When a surface Ta atom (bonded to 5 N, and to Cl of the adsorbate; 0.7 Å below the adsorbate-free surface's top heavy atom; one of 2 alike) beside intact adsorbed WCl5 on clean c-TaN(100) with a distorted structure (θ = 0.65 nm⁻²) is calculated with RPBE ΔSCF on r2SCAN+rVV10 geometries (remark: its lab check passed, but had no case like this; the thin slab distorts; the surface is metastable, as it has a lower form; the slab is probably too thin, so it may be 0.4 eV off; its calibration, in a metal, may not carry over), the Ta 4f7/2 core-level binding energy (CLBE, Fermi-level reference, aligned to one measured peak) is 23.89 eV.
When a surface Ta atom (bonded to H and 10 Ta, and to B of the adsorbate; level with the adsorbate-free surface's top heavy atom; one of 2 alike) beside reacted B2H6 (split into 2 × BH2 (on Ta) and 2 × H (on Ta)) on bare Ta(110) (coverage 0.81 per nm²) is calculated with PBEsol ΔSCF on r2SCAN+rVV10 geometries (remark: its lab check passed, but had no case like this; other products may be lower), the Ta 4f7/2 core-level binding energy (CLBE, Fermi-level reference, aligned to one measured peak) is 21.87 eV and the Ta 4f7/2 BE shift from the substrate signal is 0.30 eV.